Simulation summary

At the r2SCAN level, Hf2N2Po (I4/mmm, No. 139) (remark: with spin-orbit coupling) shows an energy relative to competing phases of 126 meV per atom. At the r²SCAN+U level, the (001) surface of monoclinic O3W (P2_1/c, No. 14) (on: cation) shows an E_ad of H2O on a metal(loid) cation of -1.00 eV, an E_ad of NH3 on a metal(loid) cation of -1.29 eV and an E_ads(H2O) − E_ads(NH3) on a metal or metalloid ion of 0.30 eV. At the r2SCAN level, the (001) surface of Bi25MnPbS3Se18Th (P1, No. 1) shows a r2SCAN-calculated energy of nondissociative adsorption of H2O of -0.60 eV. At the r2SCAN level, Au4N3Ti4 (P4/mmm, No. 123) (remark: the magnetic order is undecided) shows a max. atomic moment of 0.86 μB, a spontaneous magnetization of 0.00 T, an absolute value of the spin polarization at E_F of 0.00 % and an energy of the lowest non-ferromagnetic order relative to the ferromagnetic state of -3 meV per magnetic atom. According to PBEsol, HfIn (Cmcm) has a ρ_calc of 11.37 g/cm^3, an energy relative to competing phases of 62 meV per atom and an electronic density of states at the Fermi level N(E_F) of 0.63 per eV per atom. According to r²SCAN+rVV10, ClSeZn (P-3m1, No. 164) has an atomic volume of 26.4 Å3/atom. According to r2SCAN, Ba4BiCe2NbO12 (R-3, No. 148) has a ρ_calc of 6.65 g/cm^3, an energy relative to competing phases of 27 meV per atom and a cohesive energy per atom of 5.99 eV per atom. According to r2SCAN, NTa (P-6, No. 174) has a magnetic moment per atom of 0.00 μ_B/atom. At the HSE06 level, Ca5MgHfO8 (Immm) shows an atomic volume of 13.8 Å3/atom. According to learned potential, on a structure that it relaxed and DFT didn't, the (102) surface of GaGe2Ir2 (P-4c2, No. 116) (slab: large) has a ΔE_H* (MLFF energy and relaxation, not DFT-relaxed) of -0.45 eV, a ΔE_S* (MLFF energy and relaxation, not DFT-relaxed) of -1.01 eV and an adsorption energy of H relative to that of S from a machine-learned potential, on a structure relaxed with that potential rather than DFT of 0.56 eV. At the PBEsol level, AuPdPt6Zr2 (C2/m, No. 12) shows a bulk modulus of 234 GPa. At the r2SCAN level, NiPd3Cu2In2 (Fmmm) shows a modulus of rigidity (G) of 61 GPa and a Young's modulus of 162 GPa. According to PBEsol, BiPbV46 (P4/mmm, No. 123) has a ΔH_f of 0.04 eV per atom. At the r²SCAN+U+rVV10 level, B2Cu3O6 (P-1, No. 2) shows a magnetic moment per atom of 0.00 μ_B/atom. At the r2SCAN level, N6Zr5 (Cmcm, No. 63) shows a bulk modulus of 233 GPa. At the r2SCAN level, Ir2OsTa (P4/mmm, No. 123) shows a ΔH_f of -0.56 eV per atom.